crystal & theory & remark & reaction energy at infinite separation of the adsorbed species [eV] \\
\hline
SiHCl$_3$* → SiCl$_3$* + H* on Ru/Si-terminated RuSi(110) with the CsCl structure & rev-vdW-DF2 & not checked against measurements & -1.30 \\